crystal	symmetry	theory	mean atomic volume [Å³/atom]
La4Cd3Ga	R-3m	HSE	29.8